Calculations on TiTaCSi (Pmm2) with DFT (PBEsol) yield a bulk modulus B of 180 GPa. Calculations on CdSc3C (Pm-3m) with DFT (PBEsol) yield a bulk modulus B of 100 GPa.